DFT results

ZrPtSSe3, Y substitutional on Zr in a sheet, 1 in 6; HSE06; computed max. energy gap near EF 1.199 eV; computed HOMO-LUMO gap 0.000 eV
Co-Ni-Cu compound CoNiCu (P4/nmm, no. 129), (100) surface, 6.2 Å film; HSE06; computed band-gap energy 0.00 eV
(11-20)-oriented Mg2Zn3STe4 surface (R3m, no. 160), 4.3 Å film; r2SCAN; CBM depth below vacuum 2.71 eV
RbAgO2 (Cmcm); AM05; enthalpy of formation -0.72 eV atom⁻¹